First-principles data

Task: estimate the HSE06 hybrid DFT result for ordered AgAl₀.₅Ga₀.₅S₂ in C2.
Answer: energy of mixing from AgGaS2 and AgAlS2 in the I-42d structure 1.080 meV/atom